* a-InGaZnO₄ (low density, 5.24 g/cc), O atom (of a hydroxyl; neighbours Ga at 1.85 Å (which has 4 O), In at 2.15 Å (3 O); H at 0.998 Å; 1.0 Å from the defect) at interstitial H (charge -1; as a hydroxyl; nearest metals Ga at 2.5 Å, Zn at 2.5 Å, In at 2.7 Å, Zn at 3.0 Å and In at 3.1 Å): HSE06 on r2SCAN geometries (remark: such values missed their lab check; a learned potential made the glass; it may ionize in a larger cell; metals trap two of the electrons, and in HSE06 such forms are almost never as stable as charge +1; includes a lasting rearrangement of the glass) C_Q(¹⁷O) 7.07 MHz, EFG tensor asymmetry 0.53